Crystal	System	Functional	Remark	⁴³Ca Fermi-contact hyperfine constant [MHz]	Anisotropic ⁴³Ca hyperfine constant b (A∥ = a + 2b) [MHz]
gallium nitride GaN	calcium-cadmium pair (Ca_Ga–Cd_Ga), charge -1, spin 1/2, about Cs symmetry, nucleus: Ca with 4 N at 2.21 to 2.25 Å, part of the defect, 2.24 Å from the atom with the most spin	r²SCAN on HSE06 geometries	the isotropic part lacks core polarization	-7.93	-5.20